[HSE06] As₅Ga₈Sb₃ [#81], neutral Sb on the As site (Sb(As)) (site 1 of 4), supercell size: 32 atoms: calculated max. energy gap near EF = 0.946 eV, calculated highest occupied to lowest unoccupied eigenvalue gap = 0.946 eV
[r²SCAN+SOC] CaPdO₃ (calcium palladium oxide) [#182]: calculated max. energy gap near EF = 1.914 eV, calculated highest occupied to lowest unoccupied eigenvalue gap = 1.914 eV
[TPSSh] Hg2Zn4STe5 [Cm]: calculated max. energy gap near EF = 0.913 eV, calculated highest occupied to lowest unoccupied eigenvalue gap = 0.913 eV
[HSE06] SrPb3Ti4O12 [Amm2], neutral O vacancy (site 3 of 5), 40-atom cell (remark: doubtful: it relaxed to a cell whose proportions differ from the given one's by over 8%): calculated max. energy gap near EF = 1.789 eV, calculated highest occupied to lowest unoccupied eigenvalue gap = 1.571 eV
[r²SCAN+rVV10] Rb₂ScAgF₆ (rubidium scandium silver fluoride) [#148], neutral Sc on the Ag site (Sc(Ag)), supercell size: 40 atoms (remark: doubtful: the moment doesn't fit the electron count, so bands are partly filled on this k-mesh): calculated max. energy gap near EF = 3.549 eV, calculated highest occupied to lowest unoccupied eigenvalue gap = 0.000 eV
[HSE06+D3(BJ)] Bi2InSb3Te9 [P3m1], Cd substituting for Bi (site 1 of 2), 1 in 6: calculated max. energy gap near EF = 0.365 eV, calculated highest occupied to lowest unoccupied eigenvalue gap = 0.000 eV
[DD-r²SCANH] CdI2-type SiS2 [P-3m1], V substituting for Si, 1 in 9 (remark: doubtful): calculated max. energy gap near EF = 0.833 eV, calculated highest occupied to lowest unoccupied eigenvalue gap = 0.833 eV
[M08-SO] AsGa₃P₂ [#186], neutral missing As atom (V(As)), supercell size: 36 atoms (remark: doubtful): calculated max. energy gap near EF = 0.588 eV, net spin magnetization integrated over the cell = 1 Bohr magnetons
[HSE06] BrILi₂ [#8]: calculated max. energy gap near EF = 5.271 eV, calculated highest occupied to lowest unoccupied eigenvalue gap = 5.271 eV
[HSE12s] NiRhF6 [P312], neutral H interstitial, 24-atom cell: calculated max. energy gap near EF = 1.307 eV, calculated highest occupied to lowest unoccupied eigenvalue gap = 0.539 eV, net spin magnetization integrated over the cell = 8 Bohr magnetons, highest spin magnetic moment among all atomic sites = 1.830 Bohr magnetons
[HSE06+D3(BJ)] BrCl₅Zr₂ [#38], S dopant on a Br site (S(Br)), 1/4 substitution: calculated max. energy gap near EF = 1.014 eV
[LDA] MgAl2O4 spinel [Fd-3m]: calculated max. energy gap near EF = 5.309 eV, calculated highest occupied to lowest unoccupied eigenvalue gap = 5.309 eV
[r²SCAN+rVV10] Sr₂GeO₄ (strontium orthogermanate) [#14]: calculated max. energy gap near EF = 4.525 eV, calculated highest occupied to lowest unoccupied eigenvalue gap = 4.525 eV
[r²SCAN+rVV10] orthorhombic silver aluminate, Br dopant on an O site (Br(O)) (2-fold site), 1/16 substitution: calculated max. energy gap near EF = 1.039 eV, calculated highest occupied to lowest unoccupied eigenvalue gap = 0.000 eV [measured: undoped AgAlO2 (orthorhombic β, Pna21): band gap = 2.95 eV]
[HSE06] Al₅InP₅Sb [#8], neutral Sb on the Al site (Sb(Al)) (site 4 of 5), supercell size: 36 atoms: calculated max. energy gap near EF = 0.824 eV, calculated highest occupied to lowest unoccupied eigenvalue gap = 0.824 eV
[PBEsol] Ba₃OS₂ [#164]: calculated max. energy gap near EF = 1.949 eV, calculated highest occupied to lowest unoccupied eigenvalue gap = 1.949 eV